crystal	space group	case	lab value	method	remark	result
MgScPdIn	F4̄3m	-	-	PET-MAD-S 1.6 (machine-learned potential)	-	formation energy per atom -0.60 eV atom⁻¹
AlN (aluminium nitride)	F4̄3m	-	band gap 5.34 eV (zinc blende, indirect)	HSE03	-	calculated E_gap 4.32 eV
Cs₄RbCuO₂Te	P4/mmm	[110], [001] shear strain component = +1.12%	-	TASK	-	calculated E_gap 2.46 eV
LiZnBiF6	P3	-	-	r2SCAN meta-GGA	without LO-TO splitting	highest optical phonon frequency at Γ 447 cm⁻¹
LaSn₂	I4₁/amd	-	-	DFT (PBEsol)	without LO-TO splitting	highest optical phonon frequency at Γ 175 cm⁻¹
Cs4TlI5	I4	-	-	r2SCAN+SOC	-	calculated E_gap 3.49 eV
Hf₂TiS₅Se	Cm	-	-	r2SCAN+rVV10	-	cell volume per atom 21.9 Å³/atom
defect chalcopyrite CdGa2S4	I-4	-	-	DFT-LDA	doubtful: it includes the strain energy of another functional's geometry	formation energy per atom -0.76 eV atom⁻¹